When ordered W0.5Mo0.5Te2 in No. 59 is calculated with r2SCAN+rVV10 (remark: doubtful), the harmonic average of the effective mass of holes over crystal directions is 1.301 m0.
We ran mBJ on rutile NiF2 in No. 136 (remark: doubtful) and found that its harmonic average of the effective mass of holes over crystal directions is 8.001 m0.
When anhydrite (CaSO4) (under biaxial strain of +0.5% in the (100) plane) is calculated with r2SCAN+rVV10 (remark: doubtful), the harmonic average of the effective mass of holes over crystal directions is 3.506 m0.
We ran PW91 on lanthanum aluminum oxide (LaAlO3) in No. 140 and found that its harmonic average of the effective mass of holes over crystal directions is 1.335 m0.
When CsAu2Br3 in Cmcm is calculated with optB88-vdW, the harmonic average of the effective mass of holes over crystal directions is 1.087 m0.
When a freestanding sheet of ordered W0.5Mo0.5Se2 (biaxial in-plane strain ε = +1%) is calculated with GFN1-xTB (tight binding), the harmonic average of the effective mass of holes over crystal directions is 0.949 m0, the elastic strain energy is 2.097 meV/atom and the mean in-plane stress (σ_xx + σ_yy)/2 (negative in compression) is 1.037 N/m.
When double perovskite Cs2CuBiCl6 (external pressure of 8 GPa) is calculated with PBE+D3, the harmonic average of the effective mass of holes over crystal directions is 0.364 m0.
We ran AM05 on ordered Hf0.25Zr0.75O2 in No. 115 (remark: doubtful) and found that its harmonic average of the effective mass of holes over crystal directions is 1.221 m0.
We ran r2SCAN+rVV10 on lithium manganese fluoride (Li2MnF6) in No. 136 and found that its harmonic average of the effective mass of holes over crystal directions is 5.504 m0 and its maximum local spin moment is 2.782 Bohr magnetons.
We ran PBEsol on MgCd3SSe3 in R3m (+3.6% shear strain between [1-100] and [11-20]) and found that its harmonic average of the effective mass of holes over crystal directions is 0.267 m0, its elastic strain energy is 2.009 meV/atom and its τ is 0.665 GPa.
When TiSiC2 in No. 160 is calculated with PBE, the harmonic average of the effective mass of holes over crystal directions is 1.422 m0.
We ran PBEsol+U on sodium chromium selenide (NaCrSe2) in No. 166 and found that its harmonic average of the effective mass of holes over crystal directions is 0.482 m0 and its maximum local spin moment is 3.423 Bohr magnetons. In experiments on it, the ordered moment is 2.3 μB (for Cr, neutron diffraction).
When ZnInGaTe4 in C2 (+1.5% biaxial strain in the (001) plane) is calculated with LAK, the harmonic average of the effective mass of holes over crystal directions is 0.271 m0.
We ran PBE on AgBiI4 in Imma (+1.5% shear strain between [100] and [001]) (remark: doubtful) and found that its harmonic average of the effective mass of holes over crystal directions is 1.286 m0.
We ran PBEsol on gallium vanadium carbide (GaVC2) in No. 160 and found that its harmonic average of the effective mass of holes over crystal directions is 0.881 m0.
We ran PBEsol on ordered SrHf0.5Zr0.5O3 in No. 123 (remark: doubtful) and found that its harmonic average of the effective mass of holes over crystal directions is 1.242 m0.
When wurtzite GaP in No. 186 (ε_biax = +1.6% in the (10-10) plane, all other strains zero) is calculated with GLLB-SC, the harmonic average of the effective mass of holes over crystal directions is 0.264 m0. In experiments on unstrained GaP (zincblende, F-43m), the hole mass is 0.5 m_e (300 K).
When ordered GeS0.5Se0.25Te0.25 in No. 6 (ε_biax = +2% in the (001) plane, all other strains zero) is calculated with rev-vdW-DF2, the harmonic average of the effective mass of holes over crystal directions is 0.374 m0 and the half-trace of the in-plane stress tensor (compression negative) is 1.657 GPa.
We ran rev-vdW-DF2 on ordered InGa0.5Al1.5PN2 in No. 1 (under biaxial strain of +2.4% in the (001) plane) and found that its harmonic average of the effective mass of holes over crystal directions is 0.339 m0.
We ran PBEsol on ordered Cd0.25Zn0.75Se0.5Te0.5 in No. 6 (under biaxial strain of -1.2% in the (001) plane) (remark: doubtful) and found that its harmonic average of the effective mass of holes over crystal directions is 0.465 m0.
We ran r2SCAN on Ag2AlInTe4 in I-4 and found that its harmonic average of the effective mass of holes over crystal directions is 0.268 m0.
When InGa2AlO6 in R3 (+3% biaxial strain in the (0001) plane) is calculated with PBE (remark: doubtful), the harmonic average of the effective mass of holes over crystal directions is 1.706 m0.
When ordered W0.5Mo0.5O3 in No. 99 is calculated with r2SCAN (remark: doubtful), the harmonic average of the effective mass of holes over crystal directions is 1.599 m0.
We ran PBE on thallium lithium scandium fluoride (Tl2LiScF6) in No. 225 (external pressure of 6 GPa) (remark: doubtful) and found that its harmonic average of the effective mass of holes over crystal directions is 1.294 m0.